Computed values

Task: estimate the PBEsol on HSE06 geometries result for substitutional Pt on the Hf site in HfZrO₄ (No. 7) (polar orthorhombic phase, Hf and Zr in alternate (001) planes, charge -3, spin 1/2, about C1 symmetry, nucleus: Pt with 3 O at 2.00 to 2.26 Å, 1 Zr at 2.77 Å and 1 Hf at 2.94 Å, part of the defect and with the most spin) (remark: transition-metal guests' couplings missed their lab check; this charge is never the stable one; the orbital term is left out, and may be large).
Answer: b(¹⁹⁵Pt) (A_∥ = a_iso + 2b) -202 MHz